Calculated properties

- Si(111)-H surface with 10.4 nm⁻² of additional adsorbed H on top of one H per top Si atom, removal of one surface atom as SiH4(g), cell area 1.15 nm²: RPBE//r²SCAN+rVV10 (remark: not checked against measurements; a rebuilt layer, which a real surface needn't reach; an upper bound) removal energy (at the easiest site found, with any ligands taken from the surface) 3.23 eV
- O vacancy with 2 N in place of 2 O beside it near the interface of amorphous HfO₂ on amorphous In₃GaZn₂O₈, 0.5 Å into the a-In₃GaZn₂O₈ from interface 1: HISS (remark: one site in one model; a metastable level in HSE06; the glass itself may hold the carrier; the defect moves or rebonds away from this site; a nearby site is lower; a lower state of another sort isn't counted; includes a wider rearrangement of the stack; the same calculation in HSE06 missed its lab check) transition level above valence band of amorphous In3GaZn2O8 (+4/+3) 2.93 eV
- clean Si(001)-2x1, one subsurface C just under the site, reaction BH3(g) → BH2* + H* (dissociative adsorption) at the two atoms of one dimer (bare Si and bare Si), surface supercell of 2.36 nm²: HSE06-D3(BJ)//r²SCAN+rVV10 (remark: r2SCAN+rVV10 missed its lab check on barriers) activation barrier (from the adsorbed state) 0.18 eV, transition-state energy (relative to the separated reactants) -2.23 eV, reverse barrier 0.07 eV
- gallium-doped Hf₀.₅Zr₀.₅O₂, monoclinic P21/c polymorph, 6.25% cation-site substitution, 1.56% of O sites vacant as compensation, relaxed lattice parameters and positions (zero stress), one Hf₁₅Zr₁₅Ga₂O₆₃ SQS, no configurational averaging: HSE06 (remark: not checked against measurements) calculated band gap (counting any defect levels) 5.42 eV
- 0.25 ML O(hcp)/Ru(0001)-(2×2), surface Ru atom (bonded to 9 Ru, and to Cl of the adsorbate; 1.2 Å below the adsorbate-free surface's top heavy atom; one of 2 alike) beside the adsorbed product of the step MoO2Cl2 → MoO2Cl* + Cl*, θ = 0.99 nm⁻²: r²SCAN on r²SCAN+rVV10 geometries (remark: the product may have lower forms) Bader charge of Ru (ground state) 0.10 e, Bader charge of Ru (with the core hole, counting its charge) -0.19 e, range of the initial-state Ru 3d5/2 shifts over the like atoms (highest less lowest) 0.15 eV
- ZnEt2 adsorbed on θ-TaN(0001), with a full layer of NH in the places of the next N, molecularly adsorbed at 1.12 per nm²: rev-vdW-DF2 (remark: not checked against measurements; an idealized termination) adsorption energy (negative if bound) -0.52 eV
- free-standing HfO₂ slab (parent phase: polar orthorhombic Pca21, orientation: (010), cation layers: 6), c-axis polarization, 1 NH₃ added to each side of the slab, in-plane cell area 26 Å²: one-shot HSE06 on r²SCAN+rVV10 orbitals and geometries (remark: not checked against measurements; sensitive to the arrangement of H) change in ionisation energy from the bare film (from the bulk band edge, mean of both faces) -2.07 eV
- amorphous In-Ga-Zn-O (In:Ga:Zn = 1:3:2), Zn atom (bonded to 4 O; 2.57 Å from the defect) at an O vacancy holding two H (charge 0; as two H on metals; the missing O was bonded to 1 In, 1 Ga and 2 Zn; nearest metals Zn at 1.7 Å, Ga at 1.9 Å, Zn at 2.3 Å, In at 2.4 Å and Zn at 3.5 Å): HSE06 on r²SCAN geometries (remark: such values missed their lab check; a learned potential made the glass) quadrupole coupling C_Q of ⁶⁷Zn 19.1 MHz